Computed values

## amorphous In-Ga-Zn-O (In:Ga:Zn = 2:1:2), O atom (bonded to 2 In and 1 Zn at 1.92 to 2.14 Å), defect-free, quenched sample 6
DFT-r2SCAN results
remark: such values missed their lab check; a learned potential made the glass
nuclear quadrupole coupling constant C_Q of ¹⁷O: 4.50 MHz
η_Q: 0.33

## amorphous In-Ga-Zn-O (In:Ga:Zn = 5:1:6), O atom (bonded to 2 In and 1 Zn; 3.64 Å from the defect) at an O vacancy (charge 0; the missing O was bonded to 3 In and 1 Zn; nearest metals Zn at 1.6 Å, In at 2.1 Å, In at 2.3 Å, In at 2.8 Å and In at 2.9 Å)
DFT-r2SCAN results
remark: such values missed their lab check; a learned potential made the glass
nuclear quadrupole coupling constant C_Q of ¹⁷O: 4.43 MHz
η_Q: 0.37

## amorphous gallium zinc oxide with an atomic Ga:Zn ratio of 1:2, O atom (bonded to 4 Zn; 3.68 Å from the defect) at an O vacancy (charge +2; the missing O was bonded to 1 Ga and 3 Zn; nearest metals Ga at 1.8 Å, Zn at 2.2 Å, Zn at 2.3 Å, Zn at 2.3 Å and Zn at 3.1 Å)
LAK on r²SCAN geometries results
remark: such values missed their lab check; a learned potential made the glass
nuclear quadrupole coupling constant C_Q of ¹⁷O: -2.19 MHz

## amorphous gallium zinc oxide with an atomic Ga:Zn ratio of 2:1, O atom (bonded to 2 Ga and 2 Zn; 2.84 Å from the defect) at interstitial H (charge -1; as a hydroxyl; nearest metals Zn at 2.3 Å, Ga at 2.4 Å, Ga at 2.5 Å, Ga at 2.7 Å and Ga at 2.8 Å)
LAK on r²SCAN geometries results
remark: such values missed their lab check; a learned potential made the glass; metals trap two of the electrons; includes a lasting rearrangement of the glass
nuclear quadrupole coupling constant C_Q of ¹⁷O: 2.32 MHz

## amorphous In-Ga-Zn-O (In:Ga:Zn = 10:1:1), O atom (bonded to 3 In and 1 Zn; 2.88 Å from the defect) at an O vacancy holding one H (charge -1; as H on metal; the missing O was bonded to 4 In; nearest metals In at 1.7 Å, In at 1.9 Å, In at 2.6 Å, In at 2.6 Å and In at 4.0 Å)
LAK on r²SCAN geometries results
remark: such values missed their lab check; a learned potential made the glass; it may ionize in a larger cell; metals trap two of the electrons, and in HSE06 such forms are almost never as stable as charge +1
nuclear quadrupole coupling constant C_Q of ¹⁷O: 2.93 MHz

## amorphous In-Zn oxide (In:Zn = 5:1), O atom (bonded to 3 In and 1 Zn; 3.05 Å from the defect) at interstitial H (charge -1; as H on metal; nearest metals In at 1.7 Å, In at 1.8 Å, In at 2.7 Å, Zn at 3.4 Å and Zn at 3.6 Å)
HSE06 on r²SCAN geometries results
remark: such values missed their lab check; a learned potential made the glass; usually not the lowest form at this charge
nuclear quadrupole coupling constant C_Q of ¹⁷O: 1.93 MHz

## amorphous indium gallium oxide with an atomic In:Ga ratio of 1:5, O atom (bonded to 1 In and 2 Ga; 2.42 Å from the defect) at an O vacancy holding one H (charge -1; as H on metal; the missing O was bonded to 1 In and 2 Ga; nearest metals Ga at 1.7 Å, In at 1.9 Å, Ga at 2.1 Å, Ga at 3.1 Å and Ga at 3.6 Å)
HSE06 on r²SCAN geometries results
remark: such values missed their lab check; a learned potential made the glass; metals trap two of the electrons, and in HSE06 such forms are almost never as stable as charge +1
nuclear quadrupole coupling constant C_Q of ¹⁷O: 6.30 MHz

## amorphous In-Ga oxide (In:Ga = 1:1), O atom (bonded to 1 In and 2 Ga at 1.80 to 2.18 Å), defect-free, quenched sample 6
DFT-r2SCAN results
remark: such values missed their lab check; a learned potential made the glass
nuclear quadrupole coupling constant C_Q of ¹⁷O: 5.27 MHz
η_Q: 0.72

## amorphous In-Zn oxide (In:Zn = 1:2), O atom (bonded to 2 In and 2 Zn; 3.45 Å from the defect) at interstitial H (charge +1; as a hydroxyl; nearest metals Zn at 2.2 Å, Zn at 2.5 Å, In at 2.6 Å, In at 2.6 Å and In at 2.8 Å)
LAK on r²SCAN geometries results
remark: such values missed their lab check; a learned potential made the glass
nuclear quadrupole coupling constant C_Q of ¹⁷O: 2.59 MHz

## amorphous form of Ga2O3, O atom (bonded to 3 Ga at 1.84 to 2.03 Å), defect-free, quenched sample 7
DFT-r2SCAN results
remark: such values missed their lab check; a learned potential made the glass
nuclear quadrupole coupling constant C_Q of ¹⁷O: 5.36 MHz
η_Q: 0.46

## amorphous InGaZnO4, O atom (bonded to 2 Ga and 1 Zn; 3.18 Å from the defect) at an O vacancy with one H 4.0 Å away (charge -1; as H on metal; the missing O was bonded to 1 In, 1 Ga and 1 Zn; the metals nearest to the vacant site are Ga at 1.4 Å, In at 1.7 Å, Zn at 2.2 Å, Zn at 3.3 Å and In at 3.5 Å)
DFT-r2SCAN results
remark: such values missed their lab check; a learned potential made the glass; metals trap two of the electrons, and in HSE06 such forms are almost never as stable as charge +1
nuclear quadrupole coupling constant C_Q of ¹⁷O: 3.95 MHz
η_Q: 0.55

## amorphous In-Zn oxide (In:Zn = 1:1), O atom (bonded to 1 In and 3 Zn; 2.99 Å from the defect) at an O vacancy holding two H (charge +2; as one H on metal and a hydroxyl; the missing O was bonded to 2 In and 2 Zn; nearest metals Zn at 1.9 Å, In at 2.1 Å, Zn at 2.6 Å, In at 3.0 Å and In at 3.6 Å)
LAK on r²SCAN geometries results
remark: such values missed their lab check; a learned potential made the glass; the sign means little, as η is near 1
nuclear quadrupole coupling constant C_Q of ¹⁷O: 2.37 MHz

## amorphous In-Ga-Zn-O (In:Ga:Zn = 4:1:1), O atom (bonded to 3 In and 1 Ga; to 2 In and 1 Ga without the defect; 3.07 Å from the defect) at an O vacancy (charge 0; the missing O was bonded to 4 In; nearest metals In at 1.8 Å, In at 2.0 Å, In at 2.4 Å, In at 2.7 Å and In at 3.6 Å)
DFT-r2SCAN results
remark: such values missed their lab check; a learned potential made the glass; it may ionize in a larger cell
nuclear quadrupole coupling constant C_Q of ¹⁷O: 4.06 MHz
η_Q: 0.43

## amorphous In-Zn oxide (In:Zn = 2:1), O atom (bonded to 4 In; 3.23 Å from the defect) at interstitial H (charge -1; as a hydroxyl; nearest metals Zn at 2.4 Å, In at 2.6 Å, In at 2.7 Å, Zn at 2.8 Å and In at 2.9 Å)
DFT-r2SCAN results
remark: such values missed their lab check; a learned potential made the glass; it may ionize in a larger cell; metals trap two of the electrons, and in HSE06 such forms are almost never as stable as charge +1; includes a lasting rearrangement of the glass
nuclear quadrupole coupling constant C_Q of ¹⁷O: -2.64 MHz
η_Q: 0.87

## amorphous In-Ga-Zn-O (In:Ga:Zn = 2:3:1), O atom (bonded to 1 In and 2 Ga at 1.91 to 2.11 Å), defect-free, quenched sample 8
DFT-r2SCAN results
remark: such values missed their lab check; a learned potential made the glass
nuclear quadrupole coupling constant C_Q of ¹⁷O: 4.89 MHz
η_Q: 0.21

## amorphous In2O3, O atom (bonded to 3 In at 2.12 to 2.16 Å), defect-free, quenched sample 7
DFT-r2SCAN results
remark: such values missed their lab check; a learned potential made the glass
nuclear quadrupole coupling constant C_Q of ¹⁷O: 3.82 MHz
η_Q: 0.58

## amorphous In-Ga oxide (In:Ga = 1:2), O atom (bonded to 1 In and 2 Ga; 3.40 Å from the defect) at an O vacancy (charge +2; the missing O was bonded to 1 In and 2 Ga; nearest metals Ga at 2.0 Å, Ga at 2.1 Å, In at 2.2 Å, Ga at 3.3 Å and Ga at 3.5 Å)
LAK on r²SCAN geometries results
remark: such values missed their lab check; a learned potential made the glass
nuclear quadrupole coupling constant C_Q of ¹⁷O: 5.32 MHz

## amorphous indium zinc oxide with an atomic In:Zn ratio of 1:3, O atom (bonded to 1 In and 3 Zn; 3.41 Å from the defect) at interstitial H (charge -1; as a hydroxyl; nearest metals Zn at 2.5 Å, Zn at 2.6 Å, Zn at 2.7 Å, Zn at 2.7 Å and Zn at 2.8 Å)
DFT-r2SCAN results
remark: such values missed their lab check; a learned potential made the glass; it may ionize in a larger cell; metals trap two of the electrons, and in HSE06 such forms are almost never as stable as charge +1; includes a lasting rearrangement of the glass; the sign means little, as η is near 1
nuclear quadrupole coupling constant C_Q of ¹⁷O: -1.79 MHz
η_Q: 0.96

## amorphous gallium zinc oxide with an atomic Ga:Zn ratio of 5:1, O atom (bonded to 2 Ga and 1 Zn; 2.78 Å from the defect) at an O vacancy (charge +2; the missing O was bonded to 2 Ga and 1 Zn; nearest metals Ga at 2.1 Å, Ga at 2.5 Å, Zn at 2.6 Å, Ga at 2.9 Å and Ga at 3.3 Å)
HSE06 on r²SCAN geometries results
remark: such values missed their lab check; a learned potential made the glass; includes a lasting rearrangement of the glass
nuclear quadrupole coupling constant C_Q of ¹⁷O: 5.05 MHz

## amorphous Ga-Zn oxide (Ga:Zn = 1:5), O atom (bonded to 4 Zn; 2.28 Å from the defect) at an O vacancy (charge 0; the missing O was bonded to 1 Ga and 3 Zn; nearest metals Ga at 1.4 Å, Zn at 1.7 Å, Zn at 2.0 Å, Zn at 2.3 Å and Zn at 3.4 Å)
DFT-r2SCAN results
remark: such values missed their lab check; a learned potential made the glass
nuclear quadrupole coupling constant C_Q of ¹⁷O: 2.88 MHz
η_Q: 0.58

## amorphous In-Ga-Zn oxide (In:Ga:Zn = 3:1:1), O atom (bonded to 2 In and 1 Ga at 1.79 to 2.08 Å), defect-free, quenched sample 8
HSE06 on r²SCAN geometries results
remark: such values missed their lab check; a learned potential made the glass
nuclear quadrupole coupling constant C_Q of ¹⁷O: 5.22 MHz

## amorphous indium gallium oxide with an atomic In:Ga ratio of 2:1, O atom (bonded to 3 In; 3.82 Å from the defect) at interstitial H (charge -1; as H on metal; nearest metals In at 1.7 Å, In at 2.7 Å, In at 2.9 Å, In at 3.3 Å and In at 3.4 Å)
LAK on r²SCAN geometries results
remark: such values missed their lab check; a learned potential made the glass; usually not the lowest form at this charge; includes a lasting rearrangement of the glass
nuclear quadrupole coupling constant C_Q of ¹⁷O: 4.73 MHz

## amorphous In-Ga-Zn-O (In:Ga:Zn = 1:1:2), O atom (bonded to 1 In and 3 Zn; 2.95 Å from the defect) at interstitial H (charge -1; as H on metal; nearest metals Zn at 1.8 Å, Zn at 1.8 Å, Zn at 2.5 Å, Zn at 2.7 Å and In at 3.0 Å)
LAK on r²SCAN geometries results
remark: such values missed their lab check; a learned potential made the glass; usually not the lowest form at this charge
nuclear quadrupole coupling constant C_Q of ¹⁷O: 2.91 MHz

## amorphous In-Ga-Zn-O (In:Ga:Zn = 1:2:1), O atom (bonded to 1 In, 1 Ga and 1 Zn; 3.22 Å from the defect) at an O vacancy holding one H (charge -1; as H on metal; the missing O was bonded to 1 In and 2 Ga; nearest metals Ga at 1.9 Å, Ga at 1.9 Å, Zn at 3.0 Å, Ga at 3.1 Å and Ga at 3.2 Å)
DFT-r2SCAN results
remark: such values missed their lab check; a learned potential made the glass; it may ionize in a larger cell; metals trap two of the electrons, and in HSE06 such forms are almost never as stable as charge +1; includes a lasting rearrangement of the glass
nuclear quadrupole coupling constant C_Q of ¹⁷O: 6.37 MHz
η_Q: 0.33